Calculated properties

Ba1 Ca1 Mg1 in I4mm
functional: WC
remark: doubtful: it relaxed to a cell whose proportions differ from the given one's by over 8%
ΘD (elastic): 192.8 K

Heusler FeCo2Sn
functional: PBEsol
ΘD (elastic): 342.5 K

Hf1 Si1 in Cmcm
functional: PET-OMAD-S (machine-learned potential)
ΘD (elastic): 361.1 K

La1 Li1 Na1 Te4 Y1 in P2/m
functional: PET-MAD-S 1.6 (machine-learned potential)
ΘD (elastic): 192.7 K

Cu1 K1 Te1 in P-6m2
functional: PBEsol
ΘD (elastic): 227.3 K

Hf1 Ni1 Rh1 Zn1 in I-4m2
functional: HSE06
ΘD (elastic): 326.6 K

Ga1 In1 N7 Sc5 in R3m
functional: PBEsol
ΘD (elastic): 708.9 K

MgZr2O5 in Cmcm
functional: SevenNet-0+D3(BJ) (machine-learned potential)
ΘD (elastic): 491.0 K